DFT results

formula  symmetry  method  formation energy [eV/atom]
AuGeSe  Pca21  r²SCAN  -0.12